Ti4C3 (C2/m, #12)
functional: DFT-r2SCAN
shear modulus: 134 GPa
Young's modulus: 328 GPa
Poisson ratio: 0.23
density: 4.68 g/cm³
hydrostatic bulk modulus: 202 GPa
universal anisotropy index: 0.07

NaGaCr2O8 (C2/m, #12)
functional: DFT-r2SCAN
elastic constant (C44): 37.3 GPa
elastic constant (C55): 20.8 GPa
elastic constant (C66): 35.5 GPa
elastic constant (C15): -13.4 GPa
elastic constant (C25): -4.0 GPa
elastic constant (C35): -1.7 GPa

CsLiMnSe2 (I-4m2, #119)
functional: r2SCAN+rVV10
largest spin moment within a sphere: 4.20 μB

CaCuF4 (Cmc2_1, #36)
functional: DFT-r2SCAN
electron effective mass: 19.00 electron masses

K2Co3(P2O7)2·2H2O (P21/c)
functional: DFT-HSE06
calculated band gap: 4.78 eV

TlAgMn2Br8 (P-3, #147)
functional: r2SCAN+U+rVV10
nearest neighbours (Mn–Br): 2.44 Å
nearest neighbours (Ag–Br): 2.67 Å
nearest neighbours (Tl–Br): 3.67 Å

Sr2CoGa3 (P6_3/mmc, #194)
functional: DFT-r2SCAN
electrons per atom (filled shells, Co 3d): 7.7
band centre from the Fermi level (filled shells, Co 3d): -2.21 eV
electrons per atom (filled shells, Ga 4s): 1.3
band centre from the Fermi level (filled shells, Ga 4s): -5.99 eV
electrons per atom (filled shells, Ga 4p): 2.6
band centre from the Fermi level (filled shells, Ga 4p): -2.29 eV

parsonsite (Pb2UO2(PO4)2)
functional: r2SCAN + spin-orbit coupling
r2SCAN gap with the coupling: 2.00 eV

Sr2Mg12Pt7 (P-6, #174)
functional: DFT-r2SCAN
states at the Fermi level: 0.33 per eV per atom

ordered HgI0.5Br0.5 (I4mm, #107)
functional: r2SCAN+rVV10 shifted to the HSE06 gap
refractive index at long wavelengths: 2.57
electronic permittivity: 6.60
refractive index at 589 nm: 2.85
birefringence at long wavelengths: 0.804
birefringence at 589 nm: 1.144
onset of direct absorption at 1 per μm: 3.04 eV

Ag2CuPtO4 (P2/m, #10)
functional: DFT-r2SCAN
elastic constant (C11): 232 GPa
elastic constant (C12): 88.0 GPa
elastic constant (C13): 132 GPa
elastic constant (C22): 258 GPa
elastic constant (C23): 91.8 GPa
elastic constant (C33): 171 GPa

Ti9ZnAl2 (P4/mmm, #123)
functional: DFT-r2SCAN
states at the Fermi level: 0.89 per eV per atom

BaZnSiO4 (barium zinc orthosilicate) (P6_3, #173)
functional: DFT-r2SCAN
electron mass (in the ab plane): 0.44 m_e
electron mass (along c): 0.50 m_e

Hf3Zn7Al2 (R-3m)
functional: DFT-r2SCAN
log moment slope with log volume: 5.00
hydrostatic bulk modulus: 118 GPa

Zr2Ti5Ni2Zn (P4/mbm, #127)
functional: DFT-r2SCAN
colour CIELAB (L*): 81
colour CIELAB (a*): -1
colour CIELAB (b*): 4
colour CIELAB (C*): 4

GeSiS3 (P2_1/c, #14)
functional: r2SCAN+rVV10
electron mass (at 28° from the normal to the ab plane): 0.56 m_e
electron mass (along b): 0.58 m_e
electron mass (at 28° from a): 0.77 m_e